We ran G0W0@ωB97X-D3(BJ)//ωB97X-D3(BJ) on gaseous IrCp(NMe3) (name: (cyclopentadienyl)(trimethylamine)iridium) (remark: not checked against measurements) and found that its vertical ionization energy from occupied level 19 (counted from the HOMO, degenerate levels as one) is 17.4 eV, its vertical ionization energy from occupied level 20 (counted from the HOMO, degenerate levels as one) is 20.5 eV, its vertical ionization energy from occupied level 21 (counted from the HOMO, degenerate levels as one) is 21.9 eV, its vertical ionization energy from occupied level 22 (counted from the HOMO, degenerate levels as one) is 23.5 eV, its vertical ionization energy from occupied level 23 (counted from the HOMO, degenerate levels as one) is 26.3 eV and its vertical ionization energy from occupied level 24 (counted from the HOMO, degenerate levels as one) is 29.4 eV.
When the reaction Si-O + HF → Si-F + H-O of one molecule with one Si-O bond in non-crystalline Y₂Si₂O₇ (for one representative 1.64 Å Si–O bond, attacked Si coordinated by 4 O, leaving O by 2 Si, Si–O–Si angle 134°) is calculated with r2SCAN+rVV10 (remark: this method missed its lab check on reaction energies; a learned potential made the glass; the search is unsure in glasses with a metal), the Gibbs free energy of reaction at 25 °C with each gas at 1 bar is 1.06 eV, the Gibbs free energy of reaction at 400 °C with each gas at 1 bar is 1.65 eV and the Gibbs free energy of reaction at 900 °C with each gas at 1 bar is 2.41 eV.
When 1.5 nm⁻² HCl adsorbed on β-Si₃N₄(101̄0) with 4.5 nm⁻² NH₂ and 4.5 nm⁻² NH (1.32 nm² slab cell) is calculated with r2SCAN+rVV10 (remark: from a provisional projection), the arithmetic mean of the H-N ICOHP over added H atoms bonded to 1 N is -8.59 eV and the mean hydrogen–nitrogen bond order (ICOBI) for added hydrogen bound to 1 N is 0.78.
When Mo(N(CH₃)₂)3 adsorbed on Mo(321) pre-covered by 7.2 C atoms nm⁻² (slab cell with a surface area of 1.67 nm²) is calculated with rev-vdW-DF2 (remark: the surface itself rearranges), the net charge of the adsorbed species by Bader analysis is 0.23 e, the work function change upon adsorption, ΔΦ is -0.87 eV and the maximum harmonic vibrational wavenumber of the adsorbate is 3027 cm-1.
We ran rev-vdW-DF2 on the band of the O-H stretch of weakly hydrogen-bonded OH bonded to Si (the higher in wavenumber of 2 such; one mode per cell) at the reacting site after the step Hf-O-H* + AlMe3 → Hf-O-AlMe2* + CH4 (earlier: HfCl4 binds at O-H and loses Cl as HCl, then H2O replaces the grafted group's Cl with OH, releasing HCl (three times)) on low-cristobalite SiO₂(101) (single-silanol coverage: 4.9 nm⁻²) (1.6 nm² per periodic cell) (remark: not checked against measurements; the product may have lower forms) and found that its out-of-plane IR intensity per cell is 14 km/mol.
When an added N atom (bonded to 1 Si at 1.67 Å and 2 Hf at 2.10 Å; 0.3 Å into the monoclinic HfO2 from the interface) at an O vacancy with added N (charge -1; 0.3 Å into the monoclinic HfO2 from the interface) in a stack of m-HfO₂(001) on a-SiO₂ is calculated with r2SCAN ΔSCF on HSE06 geometries (remark: atoms' shifts narrowly missed their lab check; one small model of the interface), the core-level N 1s binding energy (from the valence band maximum of monoclinic HfO2, calibrated to one measured line) is 393.25 eV.
We ran DD-r2SCAN on an Al atom occupying a Ti lattice site (AlTi) in anatase (TiO₂) (μ_tot(q = +1) = 2 μB, μ_tot(q = 0) = 1 μB) (remark: the same atoms are lower as another defect; such values missed their lab check) and found that its vertical emission energy for radiative electron capture at charge state +1 is 1.73 eV.
When cleavage through a sheet of Cr on Mo sites in the (001) plane of MoSi₂ (space group I4/mmm) (C11b-type structure, Cr coverage 2.44 nm⁻² (1 per 4 in-plane primitive cells), neutral supercell, cut across a 1.33 Å interplanar gap, both faces Si-terminated) is calculated with r2SCAN, the traction at a rigid opening displacement of 2.2 Å is 5.10 GPa.
We ran PBEsol on HSE06 geometries on the Zr–vacancy complex (ZrAl–VN) in wurtzite AlN (charge +1, spin 1/2, about Cs symmetry, nucleus: Al with 3 N at 1.86 to 1.90 Å, 3.04 Å from the atom with the most spin, mean of 2 alike) and found that its ²⁷Al quadrupolar coupling constant is 9.79 MHz and its Voronoi spin population of the atom is 0.058 electrons.
When the N–Sc complex (NO–ScHf) in monoclinic HfO₂ (space group P2₁/c) (charge -1, spin 1/2, on the O site with 4 Hf at a mean 2.20 Å, about C1 symmetry, nucleus: N with 3 Hf at 2.13 to 2.19 Å and 1 Sc at 2.53 Å, part of the defect and with the most spin) is calculated with r2SCAN on HSE06 geometries (remark: this charge is never the stable one; in a test radical the isotropic part was over 25% off the all-electron value), the ¹⁴N isotropic hyperfine coupling constant is 39.5 MHz and the ¹⁴N anisotropic hyperfine constant b (A∥ = a + 2b) is 35.5 MHz.
When a Ga atom (neighbours O at 1.87, 1.89, 1.95 and 2.12 Å; H at 1.73 Å; nearest metal Zn at 2.69 Å; 1.73 Å from the defect) at an O vacancy holding one H (charge +1; as H on metal; the missing O was bonded to 2 Ga and 1 Zn; nearest metals Zn at 1.9 Å, Ga at 2.0 Å, Ga at 2.4 Å, Zn at 3.2 Å and Ga at 3.3 Å) in amorphous Ga-Zn mixed oxide with a molar Ga-to-Zn ratio of 1:2 is calculated with HSE06 on r2SCAN geometries (remark: such values missed their lab check; a learned potential made the glass), the NQCC C_Q for Ga-71 is -25.9 MHz and the quadrupolar asymmetry parameter η_Q is 0.48.
When O₂* → 2 O* on O-precovered Rh(211) (7.5 O/nm²) (slab cell with a surface area of 1.07 nm²) is calculated with rev-vdW-DF2 (remark: not checked against measurements; an adsorbed state may be short-lived), the surface reaction energy ΔE, each adsorbate in its own cell is -1.35 eV.